DFT results

We ran r2SCAN on Al2TeS (Fmmm, No. 69) and found that its density is 3.447 g/cm³, its mean distance to the nearest neighbour is 2.566 Å, its lattice constant a is 6.260 Å, its lattice constant b is 11.21 Å, its lattice constant c is 11.74 Å and its mean distance from the Al site to its first shell of neighbours is 3.174 Å.
When L12 PtNi3 (Pm-3m, No. 221) is calculated with PBEsol, the density is 13.21 g/cm³, the mean distance to the nearest neighbour is 2.546 Å, the lattice constant a is 3.600 Å and the mean distance from the Pt site to its 12 nearest neighbours is 2.546 Å. Experimentally, PtNi3 (Pm-3m) has a = 3.65 Å (L1_2).
When HfTi3O8 (Pmm2, No. 25) is calculated with PBE, the density is 4.936 g/cm³, the mean distance to the nearest neighbour is 1.895 Å, the lattice constant a is 3.802 Å, the lattice constant b is 6.204 Å, the lattice constant c is 6.420 Å and the mean distance from the Ti site to its 4 nearest neighbours is 1.914 Å.
When VS2 (Imma) is calculated with PBEsol, the density is 2.249 g/cm³, the mean distance to the nearest neighbour is 2.202 Å, the lattice constant a is 4.561 Å, the lattice constant b is 7.085 Å, the lattice constant c is 10.52 Å and the mean distance from the S site to its first shell of neighbours is 2.256 Å.
We ran PBE on L12 LaPb3 (Pm-3m) and found that its density is 10.24 g/cm³, its mean distance to the nearest neighbour is 3.520 Å, its lattice constant a is 4.978 Å and its mean distance from the Pb site to its 12 nearest neighbours is 3.520 Å. In experiments on LaPb3 (Pm-3m), a = 4.893 Å (cubic).
When 4H-stannic selenide is calculated with PBE+D3(BJ), the density is 6.000 g/cm³, the mean distance to the nearest neighbour is 2.732 Å, the lattice constant a is 3.839 Å, the lattice constant c is 12.00 Å and the mean distance from the Se site to its 3 nearest neighbours is 2.733 Å. In the lab, SnSe2 (trigonal, P-3m1) shows a density of 6.01 g/cm³.
When Sr2TiMoO6 (P4/mmm, No. 123) is calculated with PBEsol, the density is 5.733 g/cm³, the mean distance to the nearest neighbour is 2.102 Å, the lattice constant a is 3.904 Å, the lattice constant c is 7.889 Å and the mean distance from the Sr site to its 12 nearest neighbours is 2.771 Å.
When PbSrTiSnO6 (P4/mmm) is calculated with PBEsol, the density is 7.287 g/cm³, the mean distance to the nearest neighbour is 2.138 Å, the lattice constant a is 3.995 Å, the lattice constant c is 15.91 Å and the mean distance from the Ti site to its 6 nearest neighbours is 1.971 Å.
We ran PBE on ZrTi3S8 (Cmmm, No. 65) and found that its density is 3.280 g/cm³, its mean distance to the nearest neighbour is 2.392 Å, its lattice constant a is 8.432 Å, its lattice constant b is 8.434 Å, its lattice constant c is 6.994 Å and its mean distance from the S site to its 3 nearest neighbours is 2.461 Å.
We ran r2SCAN on BaSbPO2 (P4/mmm, No. 123) and found that its density is 5.849 g/cm³, its mean distance to the nearest neighbour is 2.389 Å, its lattice constant a is 4.283 Å, its lattice constant c is 4.984 Å and its mean distance from the Sb site to its 4 nearest neighbours is 2.142 Å.
We ran PBEsol on BiP3Se2Te4 (Imm2) and found that its density is 6.606 g/cm³, its mean distance to the nearest neighbour is 2.793 Å, its lattice constant a is 3.994 Å, its lattice constant b is 5.802 Å, its lattice constant c is 21.05 Å and its mean distance from the P site to its 6 nearest neighbours is 2.829 Å.
When Pt3Al (Pm-3m, No. 221) (-1.6% biaxial strain in the (001) plane) is calculated with r2SCAN, the density is 17.52 g/cm³, the mean distance to the nearest neighbour is 2.707 Å, the shortest distance from Al to its first shell of neighbours is 2.707 Å, the longest distance from Al to its first shell of neighbours is 2.753 Å and the strain normal to the (001) plane is 1.709 %. Measurements on unstrained Pt3Al (phase not stated) find a density of 17.453 g/cm³ (X-ray).
We ran PBE on ScSn3N4 (Pm-3m) and found that its density is 6.839 g/cm³, its mean distance to the nearest neighbour is 2.403 Å, its lattice constant a is 4.806 Å and its mean distance from the N site to its 6 nearest neighbours is 2.403 Å.
We ran PBE on YSc3Al2N6 (Pmm2, No. 25) and found that its density is 4.473 g/cm³, its mean distance to the nearest neighbour is 2.154 Å, its lattice constant a is 3.125 Å, its lattice constant b is 4.577 Å, its lattice constant c is 9.389 Å and its mean distance from the Al site to its 6 nearest neighbours is 2.178 Å.
We ran PBE+D3(BJ) on 6R-tantalum disulphide (R3m, No. 160) (started as R3m (form 2)) and found that its density is 7.352 g/cm³, its mean distance to the nearest neighbour is 2.465 Å, its lattice constant a is 3.316 Å, its lattice constant c is 34.88 Å and its shortest distance from Ta to another atom is 2.462 Å. In experiments on TaS2 (R3m), a = 3.335, c = 35.85 Å (6R). In experiments on TaS2 (hexagonal), the density is 6.86 g/cm³ (298 K).
We ran PBE on SnC7 (Pmm2) and found that its density is 5.329 g/cm³, its mean distance to the nearest neighbour is 1.657 Å, its lattice constant a is 2.753 Å, its lattice constant b is 5.716 Å, its lattice constant c is 4.017 Å and its mean distance from the C site to its 4 nearest neighbours is 1.702 Å.
We ran r2SCAN on La2HfN2S2 (P-6m2, No. 187) and found that its density is 6.435 g/cm³, its mean distance to the nearest neighbour is 2.489 Å, its lattice constant a is 3.688 Å, its lattice constant c is 12.02 Å and its mean distance from the Hf site to its 3 nearest neighbours is 2.129 Å.
When ZrMoN2 (P-6m2) is calculated with PBEsol, the density is 8.362 g/cm³, the mean distance to the nearest neighbour is 2.177 Å, the lattice constant a is 2.978 Å, the lattice constant c is 5.565 Å and the mean distance from the Zr site to its 6 nearest neighbours is 2.287 Å.
When L12 MnNi3 is calculated with r2SCAN, the density is 8.588 g/cm³, the mean distance to the nearest neighbour is 2.509 Å, the lattice constant a is 3.548 Å and the mean distance from the Ni site to its 12 nearest neighbours is 2.509 Å. Measurements on it find a = 3.59 Å (L1_2).
When ZrAg (P4/mmm) is calculated with PBEsol, the density is 8.734 g/cm³, the mean distance to the nearest neighbour is 2.965 Å, the lattice constant a is 2.965 Å, the lattice constant c is 4.307 Å and the shortest distance from Ag to another atom is 2.965 Å.
When PtCu3 (P4/mmm) is calculated with PBEsol, the density is 12.96 g/cm³, the mean distance to the nearest neighbour is 2.502 Å, the lattice constant a is 2.766 Å, the lattice constant c is 6.459 Å and the mean distance from the Pt site to its 12 nearest neighbours is 2.661 Å.
When MgCdNi4O8 (F-43m, No. 216) is calculated with LDA, the density is 5.939 g/cm³, the mean distance to the nearest neighbour is 1.937 Å, the lattice constant a is 8.236 Å and the mean distance from the Mg site to its 4 nearest neighbours is 1.984 Å.
When CrAlC (R-3m) is calculated with rev-vdW-DF2, the density is 4.848 g/cm³, the mean distance to the nearest neighbour is 2.164 Å, the lattice constant a is 2.600 Å, the lattice constant c is 31.93 Å and the mean distance from the Al site to its 3 nearest neighbours is 2.558 Å.
We ran PBEsol on Ga6P4SbAs (Pm, No. 6) and found that its density is 4.699 g/cm³, its mean distance to the nearest neighbour is 2.380 Å, its lattice constant a is 6.838 Å, its lattice constant b is 3.951 Å, its lattice constant c is 9.665 Å and its β of the conventional cell is 90.07 °.